DFT-r2SCAN predicts that the (11-21) surface of Sr2NiGe3 (space group P6/mmm) (no spin) has an E_surf of 0.93 J/m2.
r²SCAN+rVV10 gives a (001) slab of La₅InSe₄ (space group No. 87) an E_surf of 0.74 J/m2.
DFT-r2SCAN predicts that a (110) slab of keutschite (AgCu₂AsS₄) (remark: may be polar) has an E_surf of 0.38 J/m2.
DFT-r2SCAN predicts that a (101̄) slab of Mn₃Pd₇ (space group No. 12) has an E_surf of 1.79 J/m2.